First-principles data

| crystal | symmetry | theory | volume [Å³ per atom] |
|---|---|---|---|
| ordered In0.25Al0.75P | I-42m, No. 121 | DFT (PBEsol) | 21.5 |